DFT results

[r2SCAN+rVV10] CuZnGe3P5 (P1): mass density = 4.33 g/cm3, ΔE vs. competing phases = 7 meV/atom, crystal binding energy relative to isolated atoms = 3.76 eV/atom
[DFT (r2SCAN)] Cu3AgZn4 (I4/mmm): mass density = 8.77 g/cm3, crystal binding energy relative to isolated atoms = 2.62 eV/atom, density of states at the Fermi level = 0.241 per eV per atom